First-principles data

H diffusion along the Σ7 (321)[-111] symmetric tilt grain boundary in fcc Ir by DFT (PBEsol) (remark: the same calculation in r2SCAN missed its lab check) → segregation energy from its most stable site in bulk Ir (negative if bound) -0.71 eV